Computed values

Ba$_2$K$_2$SCl$_4$ in P4/nmm
functional: r2SCAN
heat of formation: -2.5 eV per atom

CrFe$_3$O$_6$ in Ia-3
functional: r²SCAN+U
modulus of rigidity (G): 88 GPa
Young's modulus of elasticity: 231 GPa

Ga$_2$Se in P-3m1
functional: r²SCAN+rVV10
theoretical density: 5.14 g/cc
formation energy with respect to competing phases: 79 meV per atom
cohesive energy (E$_{coh}$): 3.29 eV per atom
density of states at the Fermi level: 0.10 per eV per atom
experimental value: Ga2Se (phase not stated): density = 5.02 g/cm³

TaIn$_2$O$_5$ in C2/c
functional: r2SCAN
volume per atom: 14 Å³ per atom

Ga$_3$RhP$_2$ in P3m1
functional: r²SCAN+rVV10
net magnetization: 0.0 μB per atom

MnNiTe$_3$ in R-3
functional: r²SCAN+rVV10
volume per atom: 23 Å³ per atom

KVH$_2$P$_2$O$_6$ in Cmc2$_1$
functional: r²SCAN+U
volume per atom: 13 Å³ per atom

ScGa2N3 in I4/mmm
functional: r2SCAN
theoretical density: 6.17 g/cc
formation energy with respect to competing phases: 359 meV per atom
cohesive energy (E$_{coh}$): 4.82 eV per atom

K$_3$BSe$_3$ in P2$_1$/m, (001) facet
functional: r²SCAN+rVV10
VBM depth below vacuum: 3.6 eV

Tc$_3$Mo$_4$TaNa$_7$O$_{24}$ in P1
functional: r²SCAN+U
remark: the magnetic order is undecided
maximum local moment m$_{max}$: 1.30 μ_B
magnetic polarization J: 0.00 T
energy by which FM order is favored over the best competing order: -148 meV per magnetic atom

MnRe$_6$B$_3$ in P6$_3$mc
functional: PBEsol
modulus of rigidity (G): 170 GPa
Young's modulus of elasticity: 440 GPa

Ni$_2$SrBaO$_4$ in I4/mmm, (112) facet
functional: r2SCAN
WF: 3.2 eV

NbLa$_3$S$_5$ in P6$_3$/mcm
functional: r²SCAN+rVV10
theoretical band-gap energy: 0.0 eV

Ni$_5$Co$_3$Sc$_2$ in R-3m
functional: r2SCAN
volume per atom: 12 Å³ per atom

Hf3O5 in P21/c
functional: r2SCAN
theoretical band-gap energy: 0.6 eV

KBa2SrCrTiRu2O12 in P21/m
functional: r2SCAN
heat of formation: -2.4 eV per atom